DFT results

hexagonal K6Na3AlSb4 (P63/mmc, no. 194), (10-12) face, terminated by half a layer of K over Sb by r²SCAN+rVV10 -> perpendicular relaxation of the outermost potassium atoms away from the slab's central plane -0.20 angstrom
trigonal Pt2ZnAl2 (P-3m1, no. 164), (0001) face, terminated by Al over Pt by r²SCAN -> directionally averaged tensile surface stress 1.4 N/m